First-principles data

BLYP predicts that CaCu2Sn2 in C2/m (-1.5% uniaxial strain along [001], other dimensions held) has an electronic density of states near the Fermi level (within about 0.2 eV) of 0.427 states/eV per atom.

DFT-HSE06 predicts that TiNbGe in Pmm2 has an electronic density of states near the Fermi level (within about 0.2 eV) of 0.415 states/eV per atom.

DFT-PBEsol predicts that RuAl3 in P4/nmm, #129 has an electronic density of states near the Fermi level (within about 0.2 eV) of 0.510 states/eV per atom.

DFT-HSE06 gives γ-SrRh2As2 an electronic density of states near the Fermi level (within about 0.2 eV) of 0.364 states/eV per atom.

rev-vdW-DF2 predicts that In2Ga2AsBi3 in Pmm2, #25 (same cell size and shape as In2Ga2AsSb3) has an electronic density of states near the Fermi level (within about 0.2 eV) of 0.100 states/eV per atom.

TPSS gives RuTi2 in I4/mmm, #139 an electronic density of states near the Fermi level (within about 0.2 eV) of 1.018 states/eV per atom and a Fermi-surface average of vF of 2.921 10⁵ m/s.

DFT (LDA) predicts that In3Al2P2Bi3 in R3m, #160 has an electronic density of states near the Fermi level (within about 0.2 eV) of 0.141 states/eV per atom.

DFT-PBEsol gives ScHfIrAg in F-43m an electronic density of states near the Fermi level (within about 0.2 eV) of 0.739 states/eV per atom, a Fermi-surface average of vF of 4.009 10⁵ m/s, a GH of 40.52 GPa, a Young's modulus (Voigt–Reuss–Hill average) of 111.9 GPa, a c11 of 187.5 GPa and a c12 of 139.6 GPa.